Task: estimate the DFT-r2SCAN result for Ge1 Hf1 Mo1 (Pnma) ((100) biaxial strain, ε = +3%) (remark: without LO-TO splitting).
Answer: top optical phonon 281 cm⁻¹

Task: estimate the DFT-PBEsol result for Ba3 O9 Sc4 (R-3) ((11-20) plane strained biaxially by +4.5%, remaining dimensions unchanged) (remark: without LO-TO splitting).
Answer: top optical phonon 633 cm⁻¹